Q: What does r2SCAN give for NaMg2AlS4 (space group I-42m, tetragonal)?
A: The mean atomic volume is 22.6 Å³ per atom.

Q: What does r2SCAN+SOC give for CsKAgAs (space group Ama2, orthorhombic)?
A: The mean atomic volume is 33.8 Å³ per atom.